Computed values

Formula  Symmetry  Case  Method  Calculated E_g^dir [eV]
Na6S5O  P31m  +2.4% biaxial strain in the (0001) plane  mBJ  2.171
monoclinic InAu7O4  C2/m, no. 12  +1% biaxial strain in the (100) plane  PBE  0.599
trigonal ordered Ti0.5Zr0.5S2  P-3m1, no. 164  +2.4% biaxial strain in the (0001) plane  PBE0  1.696
BaSr2Hf3O9  P-3m1  -  HSE06@PBE  5.752
monoclinic MgCdSn2O4  Pm, no. 6  at 12 GPa  PBE+D3(BJ)  1.067
monoclinic Li2TeO3 (lithium tellurite)  C2/c, no. 15  -1.2% biaxial strain in the (001) plane  HSE06@PBE  4.802
rhombohedral InGaAl2P4  R3m, no. 160  +0.75% biaxial strain in the (10-10) plane  PBEsol  1.150
HfZr2S6  -  2D sheet  HSE06@PBE  2.259
trigonal GaSbO4 (gallium antimonate)  P3121, no. 152  on the lattice of GaAsO4  PBE0@PBE  4.401
trigonal ordered AlAs0.5P0.5  P3m1, no. 156  -  PBE+D3  1.822
trigonal Sr3Hf2SnO9  P-3m1, no. 164  -  HSE06@PBE  6.332
orthorhombic AlB3P4  Amm2, no. 38  -  rVV10  0.710
tetragonal K2TaNbO6  P4/mmm, no. 123  at 4 GPa  HSE06@PBE  3.904
monoclinic Ge2SiN4  Pm, no. 6  +1% uniaxial strain along [010]  HSE06@PBE  4.696
monoclinic Zn6SeTe5  Cm, no. 8  -  HSEsol  1.978
Ba2ZrTiO6  Fm-3m  -2% biaxial strain in the (001) plane  PBE  2.425